First-principles data

When InZn2SrGe in No. 107 is calculated with r2SCAN, the interband contribution to ε_2 at 3 eV is 17 and the interband contribution to ε_2 at 5 eV is 5.4.
We ran r2SCAN on Ta3GeB2 in No. 194 and found that its interband contribution to ε_2 at 0.5 eV is 21, its interband contribution to ε_2 at 0.75 eV is 25, its interband contribution to ε_2 at 1 eV is 29, its interband contribution to ε_2 at 1.25 eV is 22, its interband contribution to ε_2 at 1.5 eV is 24 and its interband contribution to ε_2 at 2 eV is 23.